Computed values

r2SCAN meta-GGA run on CrSiTe3 in No. 148 finished: theoretical density = 5.22 g/cm3, E_compound − E_competing phases = -64 meV per atom, cohesive energy E_c = 3.33 eV atom⁻¹; vs measured: density = 5.621 g/cm³ (hexagonal, calculated from X-ray cell)